Computed values

We ran r2SCAN+rVV10 on one N2 molecule in amorphous MgAl2O4 (at one cell's bottleneck, in a ring of 3 Al, 3 Mg and 6 O atoms, centred 1.55 Å from the nearest atom of the undisturbed glass, closest contact N to Mg 2.11 Å, at the transition state) (remark: a learned potential made the glass; bonds of the glass change; a lower path may be missing) and found that its harmonic wavenumber of the guest with the glass held still (highest mode) is 2300 cm-1, its harmonic wavenumber of the guest with the glass held still (2nd highest mode) is 410 cm-1, its harmonic wavenumber of the guest with the glass held still (3rd highest mode) is 320 cm-1, its harmonic wavenumber of the guest with the glass held still (4th highest mode) is 230 cm-1 and its harmonic wavenumber of the guest with the glass held still (5th highest mode) is 180 cm-1.
When AlH(CH₃)₂* → AlH(CH₃)* + CH₃* on Cl-precovered (7.5 nm⁻²) Al/Ni-terminated NiAl(110) (supercell area of 0.94 nm²) is calculated with r2SCAN+rVV10//rev-vdW-DF2 (remark: this method puts whole depositions too far uphill; the layer rearranges into a higher form than its reference, and a lower one may exist), the reaction energy (each species adsorbed separately) is -0.44 eV.
When the reaction Cr(CO)₅(NH₃)(g) + e⁻ → Cr(CO)₄(NH₃)(g) + CO⁺(g) + 2e⁻ is calculated with PBE0-D3(BJ)//ωB97X-D3(BJ) (remark: not checked against measurements), the thermochemical threshold energy at 0 K is 15.62 eV.
We ran harmonic transition-state theory on optB88-vdW//rev-vdW-DF2 on the reaction Cu(Me-amd)* → Cu(CH3NC(CH3)NCH2)* + H* on Al-terminated θ-CuAl2(001) precovered with 6.2 C2H5 per nm² (1.46 nm² cell, Me-amd: N,N'-dimethylacetamidinate) (remark: the same calculation in rev-vdW-DF2 missed its lab check on clean surfaces' barriers; the surface itself rearranges; the layer rearranges into a higher form than its reference, and a lower one may exist; the layer has a lower arrangement that the search missed; may be too fast, as any rise to the separated fragments isn't counted) and found that its log10 of the forward rate constant in s⁻¹ (200 °C) is -3.3, its log10 of the forward rate constant in s⁻¹ (300 °C) is -0.5 and its log10 of the forward rate constant in s⁻¹ (400 °C) is 1.5.